dissociation of adsorbed Co(cyclo[CCHCHCHCH])(CO)2 into Co(CO)2* and cyclo[CCHCHCHCH]* on Co(0001)
functional: harmonic transition-state theory on optB88-vdW//rev-vdW-DF2
remark: the same calculation in rev-vdW-DF2 missed its lab check on barriers
log10(kf/s⁻¹) at 200 °C: 4.0
log10(kf/s⁻¹) at 300 °C: 5.5
log10(kf/s⁻¹) at 400 °C: 6.6
log10 of the site-normalized backward rate constant in s⁻¹ at unit coverages, 300 °C: 10.0

cubic strontium titanate in Pm-3m, Co-on-Ti substitution, dopant-favourable growth limit, (Δμ_Co, Δμ_Ti) = (-1.92, -8.87) eV with respect to the elements
functional: r2SCAN with HSE06 band edges
remark: not checked against measurements
charge-state +2 formation energy (EF at the VB maximum): -0.90 eV
charge-state +1 formation energy (EF at the VB maximum): -0.25 eV
charge-state 0 formation energy (EF at the VB maximum): 0.66 eV
charge-state -1 formation energy (EF at the VB maximum): 1.84 eV
charge-state -2 formation energy (EF at the VB maximum): 4.11 eV
formation energy with the Fermi level at midgap: 0.17 eV

InGaZnO4 (amorphous), Ga atom (bonded to 4 O; 3.25 Å from the defect) at interstitial H (charge +1; as a hydroxyl; nearest metals Ga at 2.4 Å, Ga at 2.7 Å, Zn at 2.7 Å, Ga at 2.8 Å and Ga at 3.2 Å)
functional: LAK on r2SCAN geometries
remark: such values missed their lab check; a learned potential made the glass; includes a lasting rearrangement of the glass
⁷¹Ga quadrupole coupling C_Q (eQV_zz/h): 9.5 MHz

hydroxylated α-Al2O3(0001) surface with 15.3 bridging OH groups per nm², Cl atom (bonded to Al; accepting 2 H bonds from O; one of 3 alike) of intact adsorbed AlCl3, adsorbate coverage of 0.73 per nm²
functional: r2SCAN ΔSCF on r2SCAN+rVV10 geometries
remark: not checked against measurements
Cl 2p3/2 CLS vs. Al-bonded Cl in gas-phase AlCl3: -2.73 eV
initial-state component of the Cl 2p3/2 binding energy shift with respect to Cl bound to Al in gaseous AlCl3: -1.74 eV
final-state effect on the Cl 2p3/2 core-electron binding energy shift from Cl bonded to Al in gaseous AlCl3: -0.99 eV

interstitial Al in amorphous La2Si2O7, charge q = +1, average of all cells
functional: DFT (r2SCAN)
remark: not checked against measurements; a learned potential made the glass; a saddle is unconfirmed; a lower path may be missing
energy barrier to migrate 10 Å from the most stable site: 3.59 eV

α-quartz SiO2 in P3221, interstitial Fe, charge +2, spin 2, about C1 symmetry, nucleus: O with 2 Si at 1.64 to 1.66 Å, 2.46 Å from the atom with the most spin
functional: hybrid DFT (HSE06)
¹⁷O A_iso: -5.51 MHz
¹⁷O axial hyperfine parameter b with A∥ = a + 2b: -1.58 MHz
¹⁷O quadrupole coupling constant: -4.88 MHz
EFG asymmetry (Vxx − Vyy)/Vzz: 0.70
spin density integrated over the atom's Voronoi cell: 0.025 electrons
site-projected net spin of s character (PAW sphere): 0.003 electrons

the reaction SiF3CH3* → SiF2CH3* + F* on Si-terminated tetragonal MoSi2(112) precovered with 14.5 F per nm², 1.24 nm² cell
functional: optB88-vdW//rev-vdW-DF2
remark: the same calculation in rev-vdW-DF2 missed its lab check on clean surfaces' barriers; the surface itself rearranges; the layer rearranges into a lower form than its reference; an adsorbed state may be short-lived; the layer has a lower arrangement that the search missed; counts from the reactant's rearranged layer; the top may be too high, as its layer is in a higher form than the reactant's; may include a further rebuilding of the surface
ETS − EIS, with the adsorbed reactant as initial state: 2.49 eV

m-hafnium oxide, La-on-Hf substitution, charge 0, spin 1/2, about C1 symmetry, nucleus: O with 2 Hf at 2.04 to 2.10 Å, 1 O at 2.10 Å and 1 La at 2.36 Å, with the most spin
functional: r2SCAN on HSE06 geometries
remark: in a test radical the isotropic part was over 25% off the all-electron value
¹⁷O A_iso: -76.9 MHz
¹⁷O axial hyperfine parameter b with A∥ = a + 2b: -76.7 MHz

diamond cubic silicon in Fd-3m, interstitial Ta atom, spin-polarized, total moment 3 μB at charge state +2 and 2 μB at charge state +1
functional: HISS + one-dimensional multiphonon theory with HSE06 coupling
remark: the spin is unsure; other routes probably dominate; such values missed their lab check badly, and real capture can be far faster
direct MPE hole capture cross section at 300 K (initial charge +1): 3e-21 cm²

first transition state in the aqueous cleavage of the Si-N bond of Si(OH)3-NHSiH3 (a cluster model of silicon nitride) by water (helped by H2PO4⁻), 3 further explicit waters, etchant at 1 mol/L, associative path; at this point: Si-O forms
functional: ωB97M-V/SMD//B3LYP-D4
Si–N(leaving group) Wiberg bond index: 0.47
q_IAO(central Si): 1.87 e
IAO charge on the leaving N: -0.95 e
Wiberg bond order of the Si–O bond being formed: 0.23

Ta(N(CH3)2)5/purge/SiH4/purge thermal ALD process for TaSi2 on TaSi2(10-12) (Si termination), doses: 10 Pa for 2 s then 100 Pa for 10 s, with 5 s purges
functional: a mean-field microkinetic model on r2SCAN+rVV10//rev-vdW-DF2 (worse than guessing on published processes)
remark: this model missed its lab check; the model has no sink for the precursor's carbon, so any that stays limits growth; saturation is unsure, as dense layers rebuild the surface; no growth of TaSi2, with solid Si3N4 favoured; that may be false, as this functional puts deposition too far uphill; not yet steady
net growth per cycle (GPC) of Si at 100 °C: 0.0064 atoms/nm²
net growth per cycle (GPC) of Ta at 100 °C: 0.00 atoms/nm²

reaction acac* → CH3C(CH)O* + CH3CO* on Si-terminated CoSi2(111), acac: acetylacetonate
functional: harmonic transition-state theory on rev-vdW-DF2
remark: this method missed its lab check on barriers
log10(kf/s⁻¹) at 200 °C: 5.1
log10(kf/s⁻¹) at 300 °C: 6.2
log10(kf/s⁻¹) at 400 °C: 7.0
log10 of the site-normalized backward rate constant in s⁻¹ at unit coverages, 300 °C: 2.4

5-layer stack of WSe2 in AbA CaC AbA BaB AbA stacking, stacking listed bottom to top, anions in uppercase
functional: r2SCAN+rVV10
remark: not checked against measurements
E_VBM(Γ) − E_vac (top side): -5.078 eV
fraction of the VBM state localized on layer 1 from the bottom: 4 %
fraction of the VBM state localized on layer 2 from the bottom: 19 %
fraction of the VBM state localized on layer 3 from the bottom: 38 %
fraction of the VBM state localized on layer 4 from the bottom: 32 %
fraction of the VBM state localized on layer 5 from the bottom: 7 %

gas-phase dissociative electron attachment e⁻ + Mg(iPr-amd)2 → Mg(iPr-amd)⁻ + iPr-amd, iPr-amd: N,N'-diisopropylacetamidinato
functional: r2SCAN-D4//ωB97X-D3(BJ)
remark: not checked against measurements
minimum energy thermochemically required for the reaction at 0 K: 3.94 eV

reaction MoH2Cp2* + H* → MoH2(Cp)* + CpH* on Mo(110)
functional: rev-vdW-DF2
remark: this method puts whole depositions too far uphill
energy change of the surface reaction, each species adsorbed on its own: -1.28 eV

amorphous SiN:H containing 20 at.% hydrogen (modeled as Si44N62H26), one Ne atom, most stable site in a single supercell, center 2.65 Å from the nearest unperturbed host atom, shortest guest–host distance d(Ne–H) = 2.65 Å
functional: rev-vdW-DF2 on r2SCAN+rVV10 geometries
remark: not checked against measurements; the glass is a bond-switching model
E_sol (vs. free gas, < 0 if bound): -0.12 eV

B2 CaTl, r2SCAN-relaxed structure
functional: hybrid DFT (HSE06)
ρλ at constant λ: 11.4 ×10⁻¹⁶ Ω m²

silicon carbide in P6_3mc, primary Si recoil, 4H polytype, single trajectory of a 24.8 eV PKA on one of the inequivalent sites, coordinated by 4 C, 192-atom supercell at 0 K, recoil direction about 3° from [10-10] and 17° from the direction to a bonded neighbor, impact parameter 0.5 Å with the C atom 1.8 Å ahead
functional: DFT (r2SCAN)
remark: not checked against measurements
maximum potential energy along the trajectory relative to the perfect crystal: 21.50 eV

one Ru atom on a perfect, vacancy-free 1H-MoTe2 ML sheet (freestanding)
functional: RPBE on r2SCAN+rVV10 geometries
remark: not checked against measurements; a trap on the path costs more to leave
permeation barrier across the sheet, referenced to the landing site: 0.65 eV

surface reaction CH3NC(CH3)NCH2O_ads → CH3NC(CH3)NCHO_ads + H_ads on single-crystal Cu(111)
functional: rev-vdW-DF2
remark: not checked against measurements
energy change of the surface reaction, each species adsorbed on its own: -0.34 eV

dissociation of adsorbed Ru(cyclo[C(CHCH3)CHCHCHCHCH])(CH2CHCHCH2) into Ru(CH2CHCHCH2)* and cyclo[C(CHCH3)CHCHCHCHCH]* on Ru(0001)
functional: optB88-vdW//rev-vdW-DF2
remark: the same calculation in rev-vdW-DF2 missed its lab check; the saddle has no imaginary mode on a rigid slab; the barrier may be too low, as DFT didn't follow the whole path
ETS − EIS, with the adsorbed reactant as initial state: 0.42 eV

Al(CH3)3F adsorbed on Al/Ir-terminated IrAl(110)
functional: rev-vdW-DF2
minimum adsorbate–surface Al–Ir distance: 2.56 Å
shortest aluminum-aluminum bond from adsorbate to surface: 2.79 Å
minimum adsorbate–surface C–Ir distance: 2.23 Å
minimum adsorbate–surface F–Al distance: 1.92 Å
longest Al-C bond length in the adsorbate: 2.52 Å
intra-adsorbate Al–F bond length: 1.83 Å

P→Ni substitution (P in place of Ni) at the Σ3 (111)[1-10] symmetric tilt GB in CsCl-structure NiAl, solute swapped for a Ni atom 1.2 Å from the plane of the boundary, one per 0.57 nm² of boundary area
functional: DFT (r2SCAN)
remark: not checked against measurements
energy change on moving the solute from a substitutional site in bulk NiAl to the segregation site: -1.48 eV

the gas-phase dissociative ionization e⁻ + CClBr2 → CClBr + Br⁺ + 2 e⁻
functional: B2GP-PLYP-D3(BJ)//ωB97X-D3(BJ)
remark: not checked against measurements
minimum energy thermochemically required for the reaction at 0 K: 13.98 eV